Computed values

Task: estimate the r2SCAN shifted to the HSE06 gap result for K2NiF4-type Ca2SiO4 (I4/mmm).
Answer: long-wavelength index of refraction 1.81, electronic contribution to the dielectric constant 3.29, optical constant n at 589 nm 1.83, static electronic birefringence 0.012, birefringence at 589 nm 0.013 and Abbe value 62
Measurements on Ca2SiO4 (larnite, P21/c) find a size of the birefringence of 0.023 (at 589 nm). Measurements on Ca2SiO4 (β (larnite), P21/c) find a refractive index of 1.715 (at 589 nm).

Task: estimate the r2SCAN shifted to the HSE06 gap result for cubic potassium lithium neptunium oxide (K4LiNp3O12) (Im-3m, cubic).
Answer: long-wavelength index of refraction 1.96, electronic contribution to the dielectric constant 3.84, optical constant n at 589 nm 2.01, Abbe value 25, photon energy at which the direct absorption coefficient reaches 1 μm⁻¹ 4.28 eV and calculated optical absorption onset relative to Eg 1.32 eV

Task: estimate the r2SCAN+rVV10 shifted to the HSE06 gap result for monoclinic strontium bismuth aluminum sulfide (SrBiAlS4) (P2_1/m, monoclinic).
Answer: long-wavelength index of refraction 2.60, electronic contribution to the dielectric constant 6.77, optical constant n at 589 nm 2.83, static electronic birefringence 0.144, birefringence at 589 nm 0.123 and photon energy at which the direct absorption coefficient reaches 1 μm⁻¹ 2.74 eV

Q: What does r2SCAN shifted to the HSE06 gap give for hexagonal F2OSeSm2 (P6_3/m, hexagonal)?
A: The long-wavelength index of refraction is 2.13, the electronic contribution to the dielectric constant is 4.52, the optical constant n at 589 nm is 2.20, the static electronic birefringence is 0.102, the birefringence at 589 nm is 0.124 and the Abbe value is 22.

Task: estimate the r2SCAN+rVV10 shifted to the HSE06 gap result for monoclinic P3SbSe9 (Cc, monoclinic).
Answer: long-wavelength index of refraction 2.84, electronic contribution to the dielectric constant 8.05, optical constant n at 589 nm 3.48, static electronic birefringence 0.323, birefringence at 589 nm 0.488 and photon energy at which the direct absorption coefficient reaches 1 μm⁻¹ 1.92 eV

Task: estimate the r2SCAN+rVV10 shifted to the HSE06 gap result for orthorhombic carbonyl azide (Pnma, orthorhombic).
Answer: long-wavelength index of refraction 1.83, electronic contribution to the dielectric constant 3.35, optical constant n at 589 nm 1.88, static electronic birefringence 0.696, birefringence at 589 nm 0.770 and Abbe value 21

Q: What does r2SCAN shifted to the HSE06 gap with spin–orbit coupling give for monoclinic KO15P5Pb2 (Pc, monoclinic)?
A: The long-wavelength index of refraction is 1.72, the electronic contribution to the dielectric constant is 2.97, the optical constant n at 589 nm is 1.75, the static electronic birefringence is 0.013, the birefringence at 589 nm is 0.015 and the Abbe value is 43.

Task: estimate the r2SCAN shifted to the HSE06 gap result for Sr3GeO5 (I4cm).
Answer: long-wavelength index of refraction 1.81, electronic contribution to the dielectric constant 3.28, optical constant n at 589 nm 1.84, static electronic birefringence 0.014, birefringence at 589 nm 0.015 and Abbe value 46

Task: estimate the r2SCAN+U shifted to the HSE06 gap result for monoclinic lutetium chromium americium oxide (LuCr4Am3O12) (Pm, monoclinic).
Answer: long-wavelength index of refraction 2.19, electronic contribution to the dielectric constant 4.82, optical constant n at 589 nm 2.26, static electronic birefringence 0.040, birefringence at 589 nm 0.067 and Abbe value 19

Task: estimate the r2SCAN+U shifted to the HSE06 gap result for MnSb3(PO4)6 (P1).
Answer: long-wavelength index of refraction 1.65, electronic contribution to the dielectric constant 2.72, optical constant n at 589 nm 1.67, static electronic birefringence 0.034, birefringence at 589 nm 0.040 and Abbe value 49

Task: estimate the r2SCAN shifted to the HSE06 gap result for monoclinic lanthanum palladium indium oxide (La2PdInO6) (P2_1/c, monoclinic).
Answer: long-wavelength index of refraction 2.38, electronic contribution to the dielectric constant 5.66, optical constant n at 589 nm 2.86, static electronic birefringence 0.100, birefringence at 589 nm 0.426 and photon energy at which the direct absorption coefficient reaches 1 μm⁻¹ 1.99 eV

Task: estimate the r2SCAN shifted to the HSE06 gap result for triclinic K2Mg(H2P2O7)2·2H2O (P-1, triclinic).
Answer: long-wavelength index of refraction 1.50, electronic contribution to the dielectric constant 2.26, optical constant n at 589 nm 1.51, static electronic birefringence 0.046, birefringence at 589 nm 0.046 and Abbe value 88

Q: What does r2SCAN+U shifted to the HSE06 gap give for monoclinic Fe2NiO8P2 (P2_1, monoclinic)?
A: The long-wavelength index of refraction is 1.75, the electronic contribution to the dielectric constant is 3.07, the optical constant n at 589 nm is 1.78, the static electronic birefringence is 0.043, the birefringence at 589 nm is 0.044 and the Abbe value is 45.

Task: estimate the r2SCAN+rVV10 shifted to the HSE06 gap result for rhombohedral silver iridium telluride (AgIrTe2) (R-3m, rhombohedral).
Answer: long-wavelength index of refraction 3.43, electronic contribution to the dielectric constant 11.8, optical constant n at 589 nm 3.97, static electronic birefringence 0.024, birefringence at 589 nm 0.342 and photon energy at which the direct absorption coefficient reaches 1 μm⁻¹ 1.67 eV

Task: estimate the r2SCAN+rVV10 shifted to the HSE06 gap result for AgScSnTe3 (Cmcm).
Answer: long-wavelength index of refraction 4.09, electronic contribution to the dielectric constant 16.7, optical constant n at 589 nm 5.18, static electronic birefringence 0.260, birefringence at 589 nm 0.409 and photon energy at which the direct absorption coefficient reaches 1 μm⁻¹ 1.44 eV

Task: estimate the r2SCAN shifted to the HSE06 gap result for KNpF4 (Cmmm).
Answer: long-wavelength index of refraction 1.54, electronic contribution to the dielectric constant 2.36, optical constant n at 589 nm 1.55, static electronic birefringence 0.038, birefringence at 589 nm 0.045 and Abbe value 50

Task: estimate the r2SCAN+rVV10 shifted to the HSE06 gap result for gamma-gallium monoselenide.
Answer: long-wavelength index of refraction 2.68, electronic contribution to the dielectric constant 7.16, optical constant n at 589 nm 2.90, static electronic birefringence 0.051, birefringence at 589 nm 0.025 and photon energy at which the direct absorption coefficient reaches 1 μm⁻¹ 2.10 eV
Measurements on GaSe (phase not stated) find a refractive index of 3 (at 514 nm, coarsely rounded value), an electronic permittivity of 6.55 and a size of the birefringence of 0.35 (single crystal, approximate).

Task: estimate the r2SCAN+rVV10 shifted to the HSE06 gap result for triclinic C26H10F8 (P-1, triclinic).
Answer: long-wavelength index of refraction 1.94, electronic contribution to the dielectric constant 3.77, optical constant n at 589 nm 2.09, static electronic birefringence 0.753, birefringence at 589 nm 0.988 and Abbe value 6.8

Task: estimate the r2SCAN shifted to the HSE06 gap result for Na2PbHgF8 (P2/m).
Answer: long-wavelength index of refraction 1.52, electronic contribution to the dielectric constant 2.31, optical constant n at 589 nm 1.54, static electronic birefringence 0.078, birefringence at 589 nm 0.084 and Abbe value 39

Q: What does r2SCAN+rVV10 shifted to the HSE06 gap give for o-silicon monophosphide?
A: The long-wavelength index of refraction is 2.99, the electronic contribution to the dielectric constant is 8.94, the optical constant n at 589 nm is 3.29, the static electronic birefringence is 0.204, the birefringence at 589 nm is 0.229 and the photon energy at which the direct absorption coefficient reaches 1 μm⁻¹ is 2.59 eV.

Task: estimate the r2SCAN+U+rVV10 shifted to the HSE06 gap result for orthorhombic MnCl2·H2O (Pnma, orthorhombic).
Answer: long-wavelength index of refraction 1.71, electronic contribution to the dielectric constant 2.92, optical constant n at 589 nm 1.73, static electronic birefringence 0.021, birefringence at 589 nm 0.022 and Abbe value 45

Q: What does r2SCAN shifted to the HSE06 gap give for tetragonal lutetium vanadate (P4/nbm, tetragonal)?
A: The long-wavelength index of refraction is 2.26, the electronic contribution to the dielectric constant is 5.12, the optical constant n at 589 nm is 2.34, the static electronic birefringence is 0.168, the birefringence at 589 nm is 0.187 and the Abbe value is 21.

Task: estimate the r2SCAN+U+rVV10 shifted to the HSE06 gap result for triclinic Cl8CsH2W (P-1, triclinic).
Answer: long-wavelength index of refraction 1.97, electronic contribution to the dielectric constant 3.89, optical constant n at 589 nm 2.18, static electronic birefringence 0.117, birefringence at 589 nm 0.150 and photon energy at which the direct absorption coefficient reaches 1 μm⁻¹ 2.38 eV

Q: What does r2SCAN shifted to the HSE06 gap give for cubic strontium iridium fluoride (SrIrF6) (Fm-3m, cubic)?
A: The long-wavelength index of refraction is 1.45, the electronic contribution to the dielectric constant is 2.10, the optical constant n at 589 nm is 1.47, the photon energy at which the direct absorption coefficient reaches 1 μm⁻¹ is 5.64 eV, the calculated optical absorption onset relative to Eg is 3.58 eV and the photon energy at which the direct absorption coefficient reaches 10 μm⁻¹ is 6.11 eV.